DFT results

Compound; Space group; Theory; Frequency of the highest polar LO mode [1/cm]
NaSr4B3N6; Im-3m, cubic; r2SCAN; 1746
ZnFeVO4; C2/m; r2SCAN+U and HSE06; 677
thallium erbium telluride (TlErTe2); R-3m, rhombohedral; r2SCAN and r2SCAN+rVV10; 161
sodium strontium niobium oxide (NaSr3NbO6); R-3c, rhombohedral; r2SCAN; 653